Compound & System & Functional & Strain energy E_s [meV per atom] & Uniaxial stress σ (positive in tension) [GPa] \\
\hline
14H-SiC & ε = +1.6% along [11-20], all other strain components zero & PET-MAD-S 1.6 (machine-learned potential) & 3.620 & 6.970 \\